We ran r²SCAN-D4//ωB97X-D3(BJ) on the product complex (PC) for the ligand exchange Nb(CH$_3$)$_3$Cl$_2$(g) + Zn(C$_2$H$_5$)$_2$(g) → Nb(C$_2$H$_5$)(CH$_3$)$_2$Cl$_2$(g) + Zn(C$_2$H$_5$)(CH$_3$)(g) (singlet state) (remark: not checked against measurements) and found that its enthalpy relative to the separated reactants at 298 K is -28.6 kJ/mol.

We ran DFT-r2SCAN on the B–Be complex ($\mathrm{B_{Ga}}$–$\mathrm{Be_{i}}$) in α-gallium(III) nitride (charge 0, C1 but nearly Cs symmetry, local vibrational mode: the 5th highest of 13, shared by the defect's Be and B) and found that its harmonic vibrational frequency shift on substituting ¹⁰B for the defect's ¹¹B is 6.8 cm^-1 and its change in harmonic vibrational frequency upon ¹⁵N labeling of one ¹⁴N located 1.65 Å from the Be of the defect is -6.5 cm^-1.

When the reaction AlI3* → AlI2* + I* on Al/Ni-terminated NiAl(110) precovered with 1.2 iPr-amd per nm² (1.64 nm² cell, iPr-amd: N,N'-diisopropylacetamidinate) is calculated with rev-vdW-DF2 (remark: this method missed its lab check on clean surfaces' barriers; no saddle was found on the path; the top lies below the separated reactants or products), the E$_{max}$(proposed path) − E(gas-phase reactant) is -1.90 eV.

When Ir(CH$_2$CHCH$_2$)(CH$_2$CCH$_2$) adsorbed on silicon-terminated IrSi(011) (lattice axes b < a < c) with a precoverage of 15.3 Si per nm² (in-plane cell area 1.57 nm²) is calculated with rev-vdW-DF2 (remark: the surface itself rearranges; the layer is metastable), the net Bader charge of the adsorbate is -3.13 e, the adsorption-induced work function change is -0.28 eV and the highest harmonic vibrational frequency of the adsorbate is 3080 cm^-1.

When Mo(CH2CHCH2)Cp(CO)2 adsorbed on Mo(110) precovered with 11.4 O per nm² (in-plane cell area 1.75 nm²) is calculated with r²SCAN+rVV10//rev-vdW-DF2 (remark: the same calculation in rev-vdW-DF2 missed its lab check on clean surfaces; the layer rearranges into a higher form than its reference, and a lower one may exist; the layer has a lower arrangement that the search missed), the adsorbate binding energy (negative = attractive) is -2.12 eV.

When a parallel-oriented AlSe-on-SnS$_2$ heterobilayer (GaSe-type AlSe), AbC-AbbA (atomic planes listed from the bottom, A/B/C for anions, layers strained to share one in-plane unit cell) is calculated with HSE06 on r²SCAN+rVV10 geometries (remark: not checked against measurements), the calculated energy band gap is 1.4 eV.

We ran HSE06 on r²SCAN geometries on an O atom (of a hydroxyl; neighbours Ga at 1.87 Å (which has 4 O), Zn at 2.00 Å (4 O); H at 1.001 Å; 1.0 Å from the defect) at interstitial H (charge -1; as a hydroxyl; nearest metals Ga at 2.5 Å, Zn at 2.5 Å, In at 3.0 Å, In at 3.0 Å and Ga at 3.0 Å) in amorphous In-Ga-Zn oxide (In:Ga:Zn = 1:3:6) (remark: such values missed their lab check; a learned potential made the glass; it may ionize in a larger cell; metals trap two of the electrons, and in HSE06 such forms are almost never as stable as charge +1; the sign means little, as η is near 1) and found that its ¹⁷O NMR quadrupolar coupling parameter C_Q is 5.15 MHz and its η$_Q$ is 0.98.

We ran rev-vdW-DF2 on CH$_2$NH$_2$ on Si-terminated Mo$_5$Si$_3$(110) and found that its shortest C-Mo distance (adsorbate C, surface Mo) is 2.22 Å, its shortest N-Mo distance (adsorbate N, surface Mo) is 2.22 Å, its carbon–hydrogen bond length in the adsorbate is 1.10 Å, its carbon–nitrogen bond length in the adsorbate is 1.48 Å and its nitrogen–hydrogen bond length in the adsorbate is 1.02 Å.

When Mo on the Si site in 3C-silicon carbide in F-43m (3C, charge +1, S=1/2, nearly D$_{2d}$-symmetric) is calculated with r²SCAN on HSE06 geometries, the summed spin population Σρ(C) is 0.09 electrons, the summed spin population Σρ(Mo) is 0.77 electrons and the summed spin population Σρ(Si) is 0.15 electrons.

When the ligand transfer O* + Htfac → O-H* + tfac* (tfac = trifluoroacetylacetonate), which hands tfac to a top Sn atom (originally bonded to 5 O) on bare r-SnO$_2$(110) (r = rutile) (surface area of 1.29 nm² per cell) is calculated with r²SCAN+rVV10 (remark: sensitive to the slab's thickness), the ZPE correction to E$_{ads}$ before reaction is 0.01 eV and the ZPVE correction to ΔE$_{rxn}$ (product relative to separated reactants) is 0.00 eV.

When an O atom (bonded to 2 Si at 1.61 to 1.62 Å with an angle of 138°; 3.1 Å from the defect's centre; 2.3 Å into the amorphous SiO2 from the interface) at an O vacancy with added F (charge +1; 0.5 Å into the amorphous SiO2 from the interface) in a stack of amorphous SiO2 on amorphous InGaZnO4 (model 2) is calculated with r²SCAN ΔSCF on HSE06 geometries (remark: atoms' shifts narrowly missed their lab check; one small model of the interface; includes a wider rearrangement of the stack; includes this model's interface dipole), the oxygen 1s binding energy minus its average over the interior of the amorphous InGaZnO$_4$ lacking the defect is 2.38 eV.

We ran rev-vdW-DF2 on the reaction TiCl4* → TiCl3* + Cl* on Al-terminated γ-TiAl(110) precovered with 8.8 Cl per nm² (in-plane cell area 1.37 nm²) (remark: this method missed its lab check on clean surfaces' barriers; the layer has a lower arrangement that the search missed; the surface itself rearranges; the layer rearranges into a higher form than its reference, and a lower one may exist; the search may have missed a lower arrangement of the layer; may include a further rebuilding of the surface; the layer is metastable; only an estimate, as no saddle converged) and found that its apparent activation energy relative to the gas-phase reactant is 1.94 eV.

When an O atom (neighbours In at 2.04 Å (which has 4 O), In at 2.11 Å (4 O), In at 2.24 Å (6 O); 3.38 Å from the defect) at an O vacancy holding one H (charge 0; as H on metal; the missing O was bonded to 1 In and 2 Ga; nearest metals Ga at 1.8 Å, In at 2.2 Å, Ga at 2.3 Å, Ga at 3.3 Å and Ga at 3.7 Å) in amorphous ternary oxide containing indium and gallium in a mole ratio of 1 to 2 is calculated with HSE06 on r²SCAN geometries (remark: not checked against measurements; a learned potential made the glass; this form is never the stable one in HSE06), the oxygen-17 isotropic hyperfine coupling (HFC) is -71.0 MHz, the oxygen-17 principal hyperfine parameter A of smallest magnitude is -53.0 MHz, the ¹⁷O HFC tensor principal value of intermediate magnitude is -53.0 MHz and the largest-magnitude ¹⁷O A-tensor principal component is -108 MHz.

We ran DFT-r2SCAN on the O atom (of those within 4 Å) whose 1s level changes most at an O vacancy (charge 0) in amorphous In-Ga-Zn oxide (In:Ga:Zn = 4:1:1) (remark: such values missed their lab check; a learned potential made the glass; some sites may ionize in a larger cell; some sites aren't minima in HSE06; some sites include a lasting rearrangement of the glass) and found that its mean abs(C_Q) of ¹⁷O over 3 sites coordinated by 3 In is 4.87 MHz, its ¹⁷O NMR quadrupolar coupling magnitude abs(C_Q), averaged over the 3 sites with 3 O–In and 1 O–Zn bonds each is 2.98 MHz and its mean abs(C_Q) of ¹⁷O over 6 sites coordinated by 4 In is 2.34 MHz.

When an O atom (bonded to 2 In and 2 Ga; 3.34 Å from the defect) at an O vacancy (charge 0; the missing O was bonded to 1 In and 2 Ga; nearest metals In at 1.8 Å, Ga at 1.8 Å, Ga at 2.7 Å, Ga at 3.0 Å and In at 3.6 Å) in amorphous ternary oxide containing indium and gallium in a mole ratio of 2 to 1 is calculated with LAK on r²SCAN geometries (remark: such values missed their lab check; a learned potential made the glass; the structure isn't a minimum in HSE06; it may ionize in a larger cell), the ¹⁷O NMR quadrupolar coupling parameter C_Q is -1.09 MHz.

We ran DFT (LDA) on antipolar orthorhombic (Pbca) Hf$_{0.25}$Zr$_{0.75}$O$_2$ doped with 3.12 cat.% Mg, charge-compensated by oxygen vacancies on 1.56% of the O sites (zero stress, one Zr$_{24}$Hf$_7$MgO$_{63}$ special quasirandom structure (SQS)) (remark: not checked against measurements) and found that its energy relative to the polar o-phase (Pca2_1) is -11.5 meV per formula unit.